## orthorhombic ordered In$_{0.5}$Al$_{0.5}$N in Pmn2$_1$, No. 31
DFT (PBE) results
a-axis length: 3.322 Å
b-axis lattice constant: 5.891 Å
cell parameter along the c axis: 5.338 Å
mass density: 5.399 g/cm^3
mean nearest-neighbour distance: 1.962 Å
shortest interatomic distance d$_{min}$: 1.882 Å

## tetragonal SnZrSrBaO$_6$ in I$\bar{4}$, No. 82
r2SCAN meta-GGA results
remark: doubtful: two programs disagree under PBEsol
direction-averaged hole mass m$_h$ (harmonic mean): 1.889 mₑ

## trigonal LiSbTe$_2$ (11$\bar{2}$0) surface in P$\bar{3}$m1, No. 164, 4.3-Å-thick slab
DFT (PBEsol) results
mean nearest-neighbour distance: 2.735 Å
height difference between the highest and lowest nuclei in the film: 2.592 Å
shortest interatomic distance d$_{min}$: 2.712 Å

## cubic Ir$_7$Sc$_4$Si$_6$ in Im$\bar{3}$m, No. 229, neutral interstitial N atom, 34-atom supercell, referenced to the pure elements
SevenNet-l3i5 (machine-learned potential) results
energy of formation: 0.44 eV

## cubic ordered Mg$_{0.25}$Cd$_{0.75}$S in Pm$\bar{3}$m, No. 221
DFT (PBE) results
highest Gamma-point phonon wavenumber of the calculated cell: 246.4 cm⁻¹
enthalpy of mixing ΔH$_{mix}$ from the Fm$\bar{3}$m end members CdS and MgS: 20.39 meV/atom

## cubic Hf$_3$SiO$_8$ in P$\bar{4}$3m, No. 215
MACE-MPA-0+D3(BJ) (machine-learned potential) results
cell volume per atom: 10.4 A^3/atom

## β-Sn$_3$N$_4$, neutral N vacancy (site 2 of 2), supercell of 28 atoms
DFT (PBE) results
mean outward NN displacement Δr around the defect: -0.097 Å
maximum atomic displacement in the host lattice: 0.150 Å

## rhombohedral Mo$_2$Ta$_2$O$_{11}$ in R$\bar{3}$m, No. 166, two-dimensional (2D) nanosheet, 2L
DFT (PBE) results
conduction band minimum below the vacuum level: 6.13 eV